Simulation summary

Cs3PdSb [Cmcm] by HSE06 -> calculated band gap 0.2 eV
Li3PO2F4 [Ama2] by HSE06 -> magnetization M 0.0 μB/atom
AcCl6Lu [Pmma] by r2SCAN+rVV10 -> volumetric mass density 5.07 g/cc, cohesive energy 4.74 eV/atom
Mo2Re5W [Cmmm] by PBE -> magnetization M 0.0 μB/atom
CoLaO2 [R-3m] by r2SCAN+U -> mean atomic volume 18 A^3/atom
CrF4Rb [P4/mmm] by r2SCAN+rVV10 -> magnetization M 0.0 μB/atom
F5Li2Mn [C2/c] by r2SCAN -> calculated band gap 1.8 eV
AuCl6Cs2I [P21/c] by r2SCAN+rVV10 -> magnetization M 0.0 μB/atom
PtSSi [P21] by r2SCANh -> calculated band gap 1.6 eV
CdCuTe3Y [R3m] by r2SCAN+rVV10 -> magnetization M 0.0 μB/atom
LaPt2Sn [P63/mmc] by r2SCAN -> magnetization M 0.0 μB/atom
Rb6AsI3 [R-3c] by r2SCAN+rVV10 -> calculated smallest direct gap 0.31 eV
PaTe3 [Cmcm] by rev-vdW-DF2 -> volumetric mass density 8.75 g/cc, signed distance to the hull of all other phases (positive above) 34 meV per atom, electronic DOS g(EF) 0.94 per eV per atom
AsK6Te3V [P63mc] by r2SCANh -> ΔHf -1.0 eV/atom
BrCo2Y2 [P63/mmc] by r2SCAN -> ΔHf -0.7 eV/atom
F6LiMn2 [P42nm] by r2SCAN+U -> maximum local magnetic moment 4.14 Bohr magnetons, saturation magnetic polarisation Js 0.00 T, energy advantage of parallel spin alignment over the best alternative arrangement -12 meV per magnetic atom
AuGeLa [P63mc] by r2SCAN -> ΔHf -1.0 eV/atom
KMg(CO3)(HCO3)·H2O [P1] by PBE0 -> calculated band gap 7.0 eV
AsLaSb [P4/nmm] by r2SCAN+rVV10 -> mean atomic volume 27 A^3/atom
AgF3K [P21/c] by r2SCAN -> ΔHf -2.0 eV/atom
K3LuO6 [P-62m] by HSE06 -> magnetization M 0.0 μB/atom
Mn6Ni5O23Rb6 [P1] by r2SCAN+U -> maximum local magnetic moment 2.63 Bohr magnetons, saturation magnetic polarisation Js 0.00 T, energy advantage of parallel spin alignment over the best alternative arrangement -5 meV per magnetic atom
Cl2Pd [P42/nmc] by r2SCAN+rVV10 -> maximum local magnetic moment 1.09 Bohr magnetons, saturation magnetic polarisation Js 0.00 T, energy advantage of parallel spin alignment over the best alternative arrangement -19 meV per magnetic atom
LiO4RhTi [Imma] by r2SCAN -> calculated smallest direct gap 1.38 eV